Computed values

rev-vdW-DF2 run on HI* + O* → OH* + I* step on the Si-terminated (112) facet of tetragonal MoSi2 (remark: the surface itself rearranges) finished: breaking I-H bond distance at the TS = 1.74 angstrom, hydrogen-oxygen distance in the activated complex (bond being formed) = 1.53 angstrom, modulus of the imaginary harmonic frequency of the transition structure on a rigid slab = 56 1/cm, Bader charge on the adsorbate in the transition state (net) = -1.58 e, zero-point energy correction to the forward activation energy = -0.02 eV
rev-vdW-DF2 run on reaction HI* → H* + I* on N-terminated ε-TaN(10-11) finished: breaking I-H bond distance at the TS = 1.76 angstrom, modulus of the imaginary harmonic frequency of the transition structure on a rigid slab = 564 1/cm, Bader charge on the adsorbate in the transition state (net) = -0.08 e, zero-point energy correction to the forward activation energy = -0.02 eV
rev-vdW-DF2 run on reaction HI* → H* + I* on Mo/N-terminated β-Mo2N(001) finished: breaking I-H bond distance at the TS = 1.84 angstrom, modulus of the imaginary harmonic frequency of the transition structure on a rigid slab = 363 1/cm, Bader charge on the adsorbate in the transition state (net) = -0.20 e, zero-point energy correction to the forward activation energy = -0.05 eV
rev-vdW-DF2 run on reaction acac* + HI* → Hacac* + I* on Mo(110), Hacac: acetylacetone (enol), acac: acetylacetonate finished: breaking I-H bond distance at the TS = 1.74 angstrom, oxygen-hydrogen distance in the activated complex (bond being formed) = 1.82 angstrom, modulus of the imaginary harmonic frequency of the transition structure on a rigid slab = 167 1/cm, Bader charge on the adsorbate in the transition state (net) = -1.71 e, zero-point energy correction to the forward activation energy = -0.01 eV